Calculated properties

| compound | symmetry | functional | DOS within ~0.4 eV of E_F [states/eV per atom] |
|---|---|---|---|
| HfNbO4 | P-421m | LDA+U | 0.558 |
| Co2Pt5Ni3Si5 | R3m | PBEsol | 0.845 |